{"formula": "Sn2SiGe", "sg": "No. 115", "xc": "PET-MAD-S 1.6 (machine-learned potential)", "ΔE_mix vs. P-4m2 SiGe3 and P-4m2 Sn3Si [meV atom⁻¹]": 13.75}